DFT results

| compound | symmetry | system | theory | remark | result |
|---|---|---|---|---|---|
| CuAl₂ | I4/mcm | free-standing (110) nanofilm (thickness 1.84 nm), 17-layer slab, Al-terminated on both sides, outermost Al–Al interlayer spacing 1.35 Å before relaxation, ordered F adlayer on the top surface at 4.9 atoms/nm², transport along [1-1-1] at 300 K | PBEsol on rescaled r²SCAN geometries | not checked against measurements | ballistic conductance normalised to width 14.8 G₀/nm; ballistic conductance normalised to cross-sectional area 0.624 ×10¹⁵ S/m²; ballistic conductance per area normalized to the bulk value 0.635; fraction of bulk conductivity at the same constant scattering time 0.452; ballistic conductance normalized to the clean-film value in the same crystallographic direction 0.774 |
| NiAl | Pm-3m | free-standing 2.23 nm thick (110) film, 11 atomic layers, 300 K, current along [1-10] | RPBE on rescaled r²SCAN geometries | not checked against measurements | ballistic conductance normalised to width 27.1 G₀/nm; ballistic conductance normalised to cross-sectional area 0.925 ×10¹⁵ S/m²; ballistic conductance per area normalized to the bulk value 0.928; fraction of bulk conductivity at the same constant scattering time 0.826 |